Calculated properties

crystal  symmetry  functional  remark  result
CsInF4·2H2O  C2/c  DFT-HSE06  -  calculated Eg^dir 7.26 eV; calculated band-gap energy (incl. SOC) 7.22 eV
La2NiAu3  Pmm2  DFT-r2SCAN  elastically unstable  elastic stiffness constant C44 -7.4 GPa; elastic stiffness constant C55 17.2 GPa; elastic stiffness constant C66 18.8 GPa
Y₄CuSe₃  #65  DFT-r2SCAN  -  free-carrier plasma frequency 2.81 eV; r.m.s. Fermi speed 3.39 ×10⁵ m/s; resistivity–mean free path product (ρλ) 23.9 ×10⁻¹⁶ Ω m²; smallest principal plasma frequency 2.58 eV; Drude plasma energy (maximum over directions) 3.00 eV; product of resistivity and electron mean free path along the most favourable axis 22.0 ×10⁻¹⁶ Ω m²
Pd₃PtSb  #12  DFT-r2SCAN  -  Re(ε) at 633 nm -5.5; imaginary part of the relative permittivity at 633 nm 16
RbMgMnBr₅  #15  r2SCAN+U+rVV10  -  occupation n_4p per Rb atom 6.0; mean energy of the filled rubidium 4p states measured from the valence band edge -9.07 eV; occupation n_3d per Mn atom 5.2; mean energy of the filled manganese 3d states measured from the valence band edge -2.80 eV; occupation n_4p per Br atom 5.7; mean energy of the filled bromine 4p states measured from the valence band edge -1.44 eV
BaGaH₅  #4  DFT-r2SCAN  -  conduction-band effective mass 0.61 m₀
Sr₂NiB₁₀  #55  DFT-r2SCAN  -  V/N 10.5 Å³/atom
Pt2CoGe  Fmmm  DFT-r2SCAN  -  largest on-site spin moment (sphere-integrated) 1.71 μ_B
Ho₂Ru₃Ge₅  #72  DFT-r2SCAN  -  imaginary part of the interband dielectric function at 0.5 eV 26; imaginary part of the interband dielectric function at 0.75 eV 32; imaginary part of the interband dielectric function at 1 eV 26; imaginary part of the interband dielectric function at 1.25 eV 18; imaginary part of the interband dielectric function at 1.5 eV 19; imaginary part of the interband dielectric function at 2 eV 15
Ta₄Nb₄W  #139  DFT-r2SCAN  -  Fermi-level DOS projected onto Ta 5d orbitals (per eV per Ta atom) 0.94; Fermi-level DOS projected onto Nb 4d orbitals (per eV per Nb atom) 1.02; Fermi-level DOS projected onto W 5d orbitals (per eV per W atom) 0.77
MnSnOCl₂  #63  r2SCAN+U+rVV10  -  electric field gradient Vzz at Mn -1.05 ×10²¹ V/m²; asymmetry parameter η of the Mn EFG tensor 0.09; Mn quadrupolar coupling magnitude 8.37 MHz; maximum manganese nuclear quadrupole resonance (NQR) frequency 2.51 MHz; electric field gradient Vzz at Sn 17.3 ×10²¹ V/m²; asymmetry parameter η of the Sn EFG tensor 0.81
CsZnBP₂O₈  #2  DFT-r2SCAN  -  elastic stiffness constant C24 3.6 GPa; elastic stiffness constant C25 -2.2 GPa; elastic stiffness constant C26 5.6 GPa; elastic stiffness constant C34 -12.5 GPa; elastic stiffness constant C35 7.5 GPa; elastic stiffness constant C36 -6.6 GPa
Ti₆CrFe₅  #71  DFT-r2SCAN  -  Cr local moment 2.40 μ_B
Y₃Sn₅Bi₂  #65  r2SCAN+rVV10  -  electric field gradient Vzz at Bi -24.1 ×10²¹ V/m²; asymmetry parameter η of the Bi EFG tensor 0.04; Bi quadrupolar coupling magnitude 245 MHz; maximum bismuth nuclear quadrupole resonance (NQR) frequency 40.9 MHz
C₁₄H₁₄MnN₁₀  #14  r2SCAN+rVV10 shifted to the HSE06 gap  -  RI at 589 nm (33° from the c axis) 1.60; RI at 589 nm (along b) 2.17; RI at 589 nm (vibration direction 45° from a) 2.43
K₆GeBr₈  #148  r2SCAN+rVV10  -  electron DOS mass mde 5.5 m₀; effective conduction band density of states (300 K) 3.2e+20 per cm³; energy separation to the next conduction band 0.04 eV; hole effective mass mp* 15 m₀; m*_DOS,h 7.6 m₀; effective valence band density of states (300 K) 5.3e+20 per cm³